| Formula | Symmetry | Functional | Result |
|---|---|---|---|
| Fe2PdI8 | C2/m, #12 | r2SCAN+U+rVV10 | cell volume per atom 38.4 Å^3/atom |
| ZrTi6Ge4 | R-3m, #166 | r²SCAN | calculated bandgap energy 0.00 eV |
| B6O | Cmcm | r²SCAN | effective mass of electrons 0.35 m_0 |
| La2Ir5Ge4 | Fmmm, #69 | r²SCAN | electric field gradient V_zz at La -8.40 ×10²¹ V/m²; η_Q(La) 0.80; La NQCC (absolute value) 41.8 MHz; highest-frequency La NQR line 8.35 MHz; electric field gradient V_zz at Ge -9.28 ×10²¹ V/m²; η_Q(Ge) 0.84 |
| C12H10BrNO | P-1, #2 | HSE | calculated smallest direct gap 3.64 eV; calculated SOC-corrected band gap 3.49 eV |
| Tl3Er2YS6 | C2/m, #12 | r2SCAN+rVV10 | electron DOS mass m_de 2.0 m_0; effective density of states in the conduction band at room temperature 7.3e+19 cm⁻³; energy difference between the first and second conduction bands 0.21 eV; effective mass (holes) 0.36 m_0; density of states effective mass of holes 0.41 m_0; N_V (300 K) 6.6e+18 cm⁻³ |
| Hf5PdSb3 | P63/mcm | r²SCAN | Sb 5p orbital occupancy per atom 3.5; centroid of the occupied Sb 5p PDOS (E_F = 0) -4.05 eV |
| Ba2CaIr4Ge4 | Cmcm, #63 | r²SCAN | average QTAIM atomic volume of Ba 26.4 Å³; average QTAIM atomic volume of Ca 14.3 Å³; average QTAIM atomic volume of Ir 24.1 Å³; average QTAIM atomic volume of Ge 18.7 Å³ |